| formula | space group | functional | remark | result |
|---|---|---|---|---|
| C14H14Cu2I2N4 | P-1 | r2SCAN+rVV10 | - | highest phonon frequency 3173 cm-1; mean phonon frequency 1075 cm-1; Debye temperature of the mean phonon frequency 2061 K; widest phonon gap 1355 cm-1; zero point energy 199.8 meV/atom; isochoric specific heat at 298 K 0.575 J/(g K) |
| Mn5MgSe6 | C2/m | r²SCAN | - | highest phonon frequency 259 cm-1; highest longitudinal phonon frequency at gamma 257 cm-1; mean phonon frequency 133 cm-1; Debye temperature of the mean phonon frequency 255 K; widest phonon gap 0 cm-1; zero point energy 24.7 meV/atom |
| PtMnF6 | R-3 | r2SCAN+U | - | highest phonon frequency 625 cm-1; highest longitudinal phonon frequency at gamma 625 cm-1; mean phonon frequency 287 cm-1; Debye temperature of the mean phonon frequency 551 K; widest phonon gap 202 cm-1; zero point energy 53.5 meV/atom |
| PbTl4Se3 | I4/mcm | r2SCAN+rVV10 | has imaginary modes; may be too low, without LO-TO splitting | highest phonon frequency 141 cm-1 |
| CdAlAsSe | R3m | r2SCAN+rVV10 | - | highest phonon frequency 377 cm-1; highest longitudinal phonon frequency at gamma 377 cm-1; mean phonon frequency 181 cm-1; Debye temperature of the mean phonon frequency 347 K; widest phonon gap 89 cm-1; zero point energy 33.7 meV/atom |
| Fe2RbSe3 | Cmcm | r2SCAN+rVV10 | - | highest phonon frequency 319 cm-1; mean phonon frequency 148 cm-1; Debye temperature of the mean phonon frequency 285 K; widest phonon gap 0 cm-1; zero point energy 27.6 meV/atom; isochoric specific heat at 298 K 0.326 J/(g K) |
| Ni4HoP2 | P42/mnm | r²SCAN | - | highest phonon frequency 389 cm-1; mean phonon frequency 215 cm-1; Debye temperature of the mean phonon frequency 412 K; widest phonon gap 52 cm-1; zero point energy 39.9 meV/atom; isochoric specific heat at 298 K 0.342 J/(g K) |
| UMnSr2O6 | P21/c | r2SCAN+U | - | highest phonon frequency 692 cm-1; mean phonon frequency 275 cm-1; Debye temperature of the mean phonon frequency 527 K; widest phonon gap 34 cm-1; zero point energy 51.1 meV/atom; isochoric specific heat at 298 K 0.373 J/(g K) |
| Be3K4O5 | C2/c | r²SCAN | - | highest phonon frequency 1204 cm-1; highest longitudinal phonon frequency at gamma 1204 cm-1; mean phonon frequency 390 cm-1; Debye temperature of the mean phonon frequency 749 K; widest phonon gap 66 cm-1; zero point energy 72.6 meV/atom |
| AlCa2F7 | Pnma | r²SCAN | - | highest phonon frequency 705 cm-1; highest longitudinal phonon frequency at gamma 705 cm-1 |
| InY3O6 | Cmc21 | r²SCAN | - | highest phonon frequency 659 cm-1; highest longitudinal phonon frequency at gamma 659 cm-1; mean phonon frequency 317 cm-1; Debye temperature of the mean phonon frequency 609 K; widest phonon gap 0 cm-1; zero point energy 59.0 meV/atom |
| SnZnBa2S5 | Cmc21 | r2SCAN+rVV10 | - | highest phonon frequency 352 cm-1; highest longitudinal phonon frequency at gamma 352 cm-1; mean phonon frequency 173 cm-1; Debye temperature of the mean phonon frequency 332 K; widest phonon gap 0 cm-1; zero point energy 32.2 meV/atom |